HSE06-D3(BJ)//r2SCAN+rVV10 predicts that the reaction O-H* + SiH3Cl → O-SiH3* + HCl on OH-terminated amorphous HfO₂ (6.7 OH nm⁻²) (1.19 nm² surface unit cell) (remark: not checked against measurements; one patch of a glass that a learned potential made; other bonds change too) has a reaction energy (from the separated reactants to the adsorbed products) of -0.53 eV, a reaction energy (from the separated reactants to the separated products) of -0.16 eV and a desorption energy of the gaseous product of 0.37 eV.